compound & space group & system & lab value & functional & result \\
\hline
rhombohedral SrPd4O8 & No. 166 & - & - & PBEsol & cell volume per atom 14.8 A^3/atom \\
rhombohedral Au2TaSe & No. 166 & - & - & PBEsol & calculated energy band gap 0.00 eV \\
tetragonal calcium titanate & No. 140 & +2.4% uniaxial strain parallel to [100] & CaTiO3 (Pnma): band gap = 3.4 eV (n-type) & PBE0 & calculated energy band gap 4.45 eV \\
FeCo3Al2 & P4/mmm & +0.5% uniaxial strain along [001] & - & PBEsol & tension-positive uniaxial stress 0.987 GPa \\
tetragonal SrFe2Se4 & No. 87 & +0.8% (001) biaxial strain & - & v2-sregTM & net magnetization 0.60 μ_B/atom \\
monoclinic ordered Mg0.5Cd0.25Zn0.25O & No. 6 & +1.6% uniaxial strain parallel to [100] & - & GW (G0W0@PBE) & calculated minimum direct band gap 2.788 eV \\
BaCu2Si & P63/mmc & - & - & PBEsol & calculated energy band gap 0.00 eV \\
trigonal ordered CdBe2Se1.5Te1.5 & No. 156 & +2.4% (0001) biaxial strain & - & PBEsol & calculated energy band gap 0.69 eV \\
Cu7In & Fm-3m & - & - & HSE06 & bulk modulus 116 GPa \\
monoclinic ordered TaRuSi0.5Ge0.5 & No. 6 & - & - & r2SCAN & theoretical density 12.17 g/cm3; mean NN distance 2.540 Å; lattice parameter a 4.325 Å; lattice constant b 3.172 Å; lattice parameter c 6.718 Å; lattice parameter β (conventional cell) 100.2 deg \\
Y5ScNi2Zn4 & C2/m & +1% biaxial strain in the (001) plane & - & HSE12s & cell volume per atom 21.5 A^3/atom \\
RbLiSiF6 & P312 & - & - & PET-MAD-S 1.6 (machine-learned potential) & stiffness matrix element C44 17.66 GPa; Poisson's ratio from the Hill-averaged bulk and shear moduli 0.288; longitudinal wave velocity of the polycrystalline aggregate 4.340 km/s; shear sound speed (polycrystalline) 2.369 km/s; Debye temperature from elastic constants 322.4 K \\